[HSE06 ΔSCF on r2SCAN+rVV10 geometries] clean Ge(100)-p(2×2) with buckled dimers, surface Ge atom (bonded to 3 Ge, and to Zr of the adsorbate; 0.2 Å below the adsorbate-free surface's top heavy atom; one of 2 alike) beside intact adsorbed Zr(NMe2)4, areal coverage of 0.78 per square nanometer (remark: its lab check passed, but had no case like this; a 3p hole stands in for the 3d one): core-level Ge 3d5/2 binding energy (from the vacuum level of the adsorbate-free surface, calibrated to one measured line) = 33.32 eV, core-level Ge 3d5/2 binding-energy shift (relative to the substrate's own line) = -0.50 eV